- BiSbTe2Se, 2D sheet: r2SCAN ionization energy 5.49 eV
- Fe2ZnAl in P4/mmm, no. 123, neutral zinc antisite on the aluminum site (ZnAl), 32-atom cell, μi = μi(pure element): PBEsol formation energy 0.55 eV
- Ti2Co3Ni in R-3m, no. 166, scandium on the titanium site (ScTi), sublattice concentration 1/8: r2SCAN lattice constant a 4.676 Å, lattice constant c 11.99 Å, mean distance from the doped site to its 16 nearest neighbours 2.849 Å, change in volume per atom 5.524 %
- SrLa2Sn2 in P4/mbm, no. 127, (100) facet, 13.5 Å thick film: r2SCAN work function 3.57 eV
- W2Mo3S5Se5 in Cm, no. 8: HSE06+D3(BJ) computed band gap 1.42 eV
- Y3Pd2 in P4/mbm, no. 127: PBEsol formation energy -0.71 eV per atom
- LaYP2 in R-3m, (11-20) surface, 10.2 Å film: r2SCAN density of states within about 0.2 eV of the Fermi level 0.238 states/eV per atom
- La2Au in Pnma, no. 62, nickel on the gold site (NiAu), sublattice concentration 1/8: HISS density of states within about 0.4 eV of the Fermi level 0.729 states/eV per atom
- chalcopyrite cadmium germanium phosphide in I-42d, no. 122: HISS computed widest gap near the Fermi level 2.085 eV, computed gap between filled and empty levels 2.085 eV; vs lab value: band gap 1.72 eV (chalcopyrite, 300 K, direct, undoped)
- GeSi5 in P21/m, (001) surface, 9.5 Å film, hydrogen-capped: HSE06 computed smallest direct gap 1.671 eV, surface energy relative to the bulk and H2 molecules 0.089 J/m²
- AgAlS2 in P3m1, Zr substituting for Ag, 1 in 9: r2SCAN lattice constant a 3.515 Å, lattice constant c 6.956 Å, mean distance from the doped site to its 4 nearest neighbours 2.660 Å, change in volume per atom 1.417 %
- ZrCoGe in Pnma, no. 62, (001) facet, 3.6 Å thick film: PBEsol surface energy 2.34 J/m²